Computed values

At the DD-PBE0 level, F_O in a-InGaZnO4 (cooling rate 270 K/ps) (O site originally coordinated by three Zn (1.89, 1.95, 2.10 Å) and one In (2.17 Å), EF at the CBM, referenced to ½F2 and ½O2) (remark: a learned potential made the glass; not checked against measurements; one site in one model) shows a defect formation energy E^f[X^q] for q = +1 of -0.16 eV.
According to r2SCAN+rVV10//rev-vdW-DF2, adsorbed atomic Ti on the Si termination of C54-TiSi2(111) with Si preadsorbed at 8.8 atoms nm⁻² (1.36 nm² surface supercell) (remark: the same calculation in rev-vdW-DF2 missed its lab check on clean surfaces) has a formation energy with respect to Ti(s) of -0.83 eV and a coverage-induced change in adsorption energy from the clean surface (positive if weaker) of -0.45 eV.
According to rev-vdW-DF2, surface-bound Mo(CH3C(CH2)(CH3)N) on molybdenum (110) (remark: this method missed its lab check) has an E_f (vs. Mo(s), CH4(g), NH3(g), H2(g)) of 2.41 eV.
According to RPBE//rev-vdW-DF2, adsorbed CH3NCH on ε-TaN(10-11) (N termination) (remark: the same calculation in rev-vdW-DF2 missed its lab check) has an E_f [CH4(g)/NH3(g)/H2(g) reference] of 1.31 eV.